First-principles data

trigonal CsNaPbF6 in P312
functional: r²SCAN + spin-orbit coupling
spin-splitting energy ΔE (VB): 43 meV
energy separation of the spin-split conduction bands: 0.00 meV

triclinic C13H7Cl3O3 in P-1
functional: r²SCAN + spin-orbit coupling
spin-splitting energy ΔE (VB): 0.00 meV
coefficient α of the SOC-induced valence-band spin splitting: 0.00 eV Å
energy separation of the spin-split conduction bands: 0.00 meV
coefficient α of the linear-in-k spin splitting in the conduction band: 0.00 eV Å

monoclinic Tl4Sb2S5 in Cm
functional: r²SCAN + spin-orbit coupling
spin-splitting energy ΔE (VB): 2 meV
energy separation of the spin-split conduction bands: 29 meV
coefficient α of the linear-in-k spin splitting in the conduction band: 0.49 eV Å

monoclinic K2Pb2TeS2 in C2/m
functional: r²SCAN + spin-orbit coupling
spin-splitting energy ΔE (VB): 0.00 meV
coefficient α of the SOC-induced valence-band spin splitting: 0.00 eV Å
energy separation of the spin-split conduction bands: 0.00 meV
coefficient α of the linear-in-k spin splitting in the conduction band: 0.00 eV Å

RbNaCdCl4 in P21/m
functional: r²SCAN + spin-orbit coupling
spin-splitting energy ΔE (VB): 0.00 meV
coefficient α of the SOC-induced valence-band spin splitting: 0.00 eV Å
energy separation of the spin-split conduction bands: 0.00 meV
coefficient α of the linear-in-k spin splitting in the conduction band: 0.00 eV Å

C15H6CuN7S in Pmn21
functional: r²SCAN + spin-orbit coupling
spin-splitting energy ΔE (VB): 0.00 meV
energy separation of the spin-split conduction bands: 3 meV

orthorhombic CsH2F in Pmmn
functional: r²SCAN + spin-orbit coupling
spin-splitting energy ΔE (VB): 0.00 meV
coefficient α of the SOC-induced valence-band spin splitting: 0.00 eV Å
energy separation of the spin-split conduction bands: 0.00 meV
coefficient α of the linear-in-k spin splitting in the conduction band: 0.00 eV Å

trigonal RbPSe3 in P3_121
functional: r²SCAN + spin-orbit coupling
spin-splitting energy ΔE (VB): 14 meV
energy separation of the spin-split conduction bands: 0.00 meV
coefficient α of the linear-in-k spin splitting in the conduction band: 0.16 eV Å

orthorhombic Rb2LiGaSb2 in Ibam
functional: r²SCAN + spin-orbit coupling
spin-splitting energy ΔE (VB): 0.00 meV
coefficient α of the SOC-induced valence-band spin splitting: 0.00 eV Å
energy separation of the spin-split conduction bands: 0.00 meV
coefficient α of the linear-in-k spin splitting in the conduction band: 0.00 eV Å

Cs2CO3 in P21/c
functional: r²SCAN + spin-orbit coupling
spin-splitting energy ΔE (VB): 0.00 meV
coefficient α of the SOC-induced valence-band spin splitting: 0.00 eV Å
energy separation of the spin-split conduction bands: 0.00 meV
coefficient α of the linear-in-k spin splitting in the conduction band: 0.00 eV Å

monoclinic CaBiO3 in C2/c
functional: r²SCAN + spin-orbit coupling
spin-splitting energy ΔE (VB): 0.00 meV
coefficient α of the SOC-induced valence-band spin splitting: 0.00 eV Å
energy separation of the spin-split conduction bands: 0.00 meV
coefficient α of the linear-in-k spin splitting in the conduction band: 0.00 eV Å

trigonal Ba3MgGe2O8 in P-3m1
functional: r²SCAN + spin-orbit coupling
spin-splitting energy ΔE (VB): 0.00 meV
coefficient α of the SOC-induced valence-band spin splitting: 0.00 eV Å
energy separation of the spin-split conduction bands: 0.00 meV
coefficient α of the linear-in-k spin splitting in the conduction band: 0.00 eV Å

monoclinic ordered Sn0.75Ge0.25Se in Pm
functional: r²SCAN + spin-orbit coupling
spin-splitting energy ΔE (VB): 2 meV
energy separation of the spin-split conduction bands: 38 meV

orthorhombic BaZnOS (barium zinc oxysulfide) in Pca2_1
functional: r²SCAN + spin-orbit coupling
spin-splitting energy ΔE (VB): 4 meV
coefficient α of the SOC-induced valence-band spin splitting: 0.06 eV Å
energy separation of the spin-split conduction bands: 0.00 meV

monoclinic C10H10Cl2Cr2N2O6 in P2_1/c
functional: r²SCAN + spin-orbit coupling
spin-splitting energy ΔE (VB): 0.00 meV
coefficient α of the SOC-induced valence-band spin splitting: 0.00 eV Å
energy separation of the spin-split conduction bands: 0.00 meV
coefficient α of the linear-in-k spin splitting in the conduction band: 0.00 eV Å

β-silver(I) iodate
functional: r²SCAN + spin-orbit coupling
spin-splitting energy ΔE (VB): 0.00 meV
coefficient α of the SOC-induced valence-band spin splitting: 0.00 eV Å
energy separation of the spin-split conduction bands: 0.00 meV
coefficient α of the linear-in-k spin splitting in the conduction band: 0.00 eV Å